Computed values

When cleavage fracture along a (100) sheet of H_i defects in Mo in Im-3m, #229 (H areal density 5.03 nm⁻², i.e. 1 per 2 in-plane primitive cells, uncharged cell, interlayer spacing 1.58 Å at the cut) is calculated with RPBE on rescaled r2SCAN geometries (remark: not checked against measurements; may be of another magnetic state), the relaxed cleavage energy (sum over both faces) is 4.87 J/m^2.
We ran HSE06 on r2SCAN geometries on (111) cleavage of BP in F-43m, #216 (cleaved across a 1.96 Å interlayer gap, one face B-terminated and the other P-terminated, surface reconstruction in a 3.21 Å × 5.55 Å supercell) (remark: not checked against measurements; may be of another magnetic state; may depend on the slab's thickness) and found that its Griffith work of fracture after relaxation (both fracture surfaces together, lowest-energy structure identified by r2SCAN) is 5.07 J/m^2.
When (110) cleavage of RuO2 in P42/mnm, #136 (rutile structure, cleaved between atomic layers 0.70 Å apart, both surfaces O-terminated) is calculated with r2SCAN+rVV10 on r2SCAN geometries (remark: not checked against measurements), the relaxed W_sep (1×1 cell, total for the two surfaces) is 3.34 J/m^2.
When (111) cleavage through a layer of substitutional Sc on Ir sites in Ir in Fm-3m, #225 (Sc areal density 3.91 nm⁻², i.e. 1 per 4 in-plane primitive cells, uncharged cell, interlayer spacing 2.22 Å at the cut) is calculated with r2SCAN+rVV10 on r2SCAN geometries (remark: not checked against measurements), the relaxed cleavage energy (sum over both faces) is 5.66 J/m^2.
When cleavage on the (111) plane of LiF in Fm-3m (with a stepped cut in a cell of 5.64 × 5.64 Å at 60°) is calculated with r2SCAN+rVV10 on r2SCAN geometries (remark: not checked against measurements; a lower structure may be missing; may depend on the slab's thickness), the Griffith work of fracture after relaxation (both fracture surfaces together, lowest-energy structure identified by r2SCAN) is 2.22 J/m^2.
When cleavage on the (11-20) plane of Bi in R-3m (A7 structure, cut between atomic planes 2.27 Å apart) is calculated with r2SCAN+rVV10 on r2SCAN geometries (remark: not checked against measurements; may depend on the slab's thickness), the relaxed W_sep (1×1 cell, total for the two surfaces) is 1.22 J/m^2.
We ran PBEsol on rescaled r2SCAN geometries on (11-20) cleavage of ZrB2 in P6/mmm, #191 (AlB2-type, stepped cleavage, 5.49 × 7.10 Å surface cell) (remark: not checked against measurements) and found that its Griffith work of fracture after relaxation (both fracture surfaces together, lowest-energy structure identified by r2SCAN) is 7.16 J/m^2.
We ran RPBE on rescaled r2SCAN geometries on cleavage on the (100) plane of CuBe in Pm-3m (cut between atomic planes 1.34 Å apart, with Cu outermost on one side and Be on the other) (remark: not checked against measurements) and found that its relaxed W_sep (1×1 cell, total for the two surfaces) is 3.44 J/m^2, its unrelaxed cleavage energy (total for both faces) is 3.62 J/m^2 and its ideal cleavage strength (rigid separation, estimated at the opening where the r2SCAN stress peaks) is 22.0 GPa.
When (0001) cleavage of Mg in P63/mmc, #194 (interlayer spacing 2.57 Å at the cleavage plane) is calculated with RPBE on rescaled r2SCAN geometries (remark: not checked against measurements), the relaxed W_sep (1×1 cell, total for the two surfaces) is 0.986 J/m^2, the unrelaxed cleavage energy (total for both faces) is 0.988 J/m^2 and the ideal cleavage strength (rigid separation, estimated at the opening where the r2SCAN stress peaks) is 6.20 GPa.
We ran r2SCAN+rVV10 on r2SCAN geometries on (100) cleavage of HfO2 in P42/nmc, #137 (tetragonal structure, cut between atomic planes 1.79 Å apart, mixed Hf–O termination on both sides) (remark: not checked against measurements; may depend on the slab's thickness) and found that its relaxed W_sep (1×1 cell, total for the two surfaces) is 3.55 J/m^2.